{"compound": "SrRu2O6", "space_group": "P-31m, #162", "system": "+1.6% isotropic strain within the (10-10) plane", "method": "r²SCAN", "strain energy E_s [meV atom⁻¹]": 2.540, "⟨σ_∥⟩ (tension positive) [GPa]": 1.927}
{"compound": "RbK3Na2As2", "space_group": "P3m1, #156", "system": "uniaxially strained by -2% along [11-20]", "method": "PET-OMat-S (machine-learned potential)", "strain energy E_s [meV atom⁻¹]": 1.088, "tension-positive uniaxial stress [GPa]": -0.511}